DFT results

Q: What does r²SCAN with HSE06 band edges give for a vacancy on the Sr sublattice in BaSrCu₂Se₂F₂ (space group P4mm) (under the most favorable growth conditions for the defect) (remark: further charges may be stable)?
A: The defect formation energy at the valence band maximum (q = -2) is 2.63 eV.

Q: What does r2SCAN give for Si migration by the interstitial mechanism in WSe2 (bulk 2H, charge +2) (remark: this method missed its lab check)?
A: The (0 0 1) in-plane migration barrier is 1.14 eV.